Computed values

According to DFT-r2SCAN, CoIn2PbO6 [R3] has a density of 7.827 g/cm³, an average nearest-neighbor distance of 2.104 Å, a cell length a of 5.484 Å, a lattice constant c of 14.46 Å and an avg. NN distance at the Pb site (6 neighbors) of 2.224 Å.
At the DFT-r2SCAN level, Ti₅Mo₆Cu [Immm] shows a density of 7.938 g/cm³, an average nearest-neighbor distance of 2.686 Å, a cell length a of 4.396 Å, a lattice constant b of 6.234 Å, a lattice constant c of 13.41 Å and a d_avg (Mo site to first-shell neighbours) of 2.884 Å.
According to DFT-PBEsol, Mn₈Sn [I4/mmm] has a density of 9.009 g/cm³, an average nearest-neighbor distance of 2.314 Å, a cell length a of 7.591 Å, a lattice constant c of 3.571 Å and an avg. NN distance at the Mn site (12 neighbors) of 2.517 Å.
At the DFT-r2SCAN level, Ta₂W₄C₃N₃ [P3m1] shows a density of 15.38 g/cm³, an average nearest-neighbor distance of 2.180 Å, a cell length a of 2.923 Å, a lattice constant c of 17.15 Å and an avg. NN distance at the Ta site (6 neighbors) of 2.269 Å.
According to DFT-PBEsol, La₄TiTeSe₂ [I4/mmm] has a density of 6.304 g/cm³, an average nearest-neighbor distance of 3.013 Å, a cell length a of 6.187 Å, a lattice constant c of 12.24 Å and an avg. NN distance at the Ti site (6 neighbors) of 3.037 Å.
At the DFT-PBEsol level, LaInAl₂O₆ [R32] shows a density of 6.416 g/cm³, an average nearest-neighbor distance of 1.971 Å, a cell length a of 5.274 Å, a lattice constant c of 13.01 Å and an avg. NN distance at the In site (3 neighbors) of 2.137 Å.
At the DFT-r2SCAN level, TaNbW₆ [Amm2] shows a density of 17.47 g/cm³, an average nearest-neighbor distance of 2.767 Å, a cell length a of 6.399 Å, a lattice constant b of 6.395 Å and a lattice constant c of 19.18 Å.
At the rev-vdW-DF2 level, NaSnBr₃ [P1] (Cm-ordered, unlike-pair fraction 14%) shows a density of 4.171 g/cm³ and an average nearest-neighbor distance of 2.918 Å.
At the DFT-PBEsol level, AgAuNiBi [P3m1] shows a density of 12.73 g/cm³, an average nearest-neighbor distance of 2.665 Å, a cell length a of 3.213 Å, a lattice constant c of 8.354 Å and an avg. NN distance at the Bi site (3 neighbors) of 2.631 Å.
According to DFT-PBEsol, MnIr2Zn [Fm-3m] (remark: not the ground state) has a density of 15.82 g/cm³, an average nearest-neighbor distance of 2.581 Å, a cell length a of 5.961 Å and an avg. NN distance at the Zn site (8 neighbors) of 2.581 Å.
According to DFT-r2SCAN, ZrRuFeSn [F4̄3m] has a density of 9.572 g/cm³, an average nearest-neighbor distance of 2.744 Å, a cell length a of 6.338 Å and an avg. NN distance at the Sn site (8 neighbors) of 2.744 Å.
According to DFT-r2SCAN, K2InBr4Cl [I4mm] has a density of 3.171 g/cm³, an average nearest-neighbor distance of 2.800 Å, a cell length a of 7.872 Å, a lattice constant c of 9.264 Å and an avg. NN distance at the K site (10 neighbors) of 3.693 Å.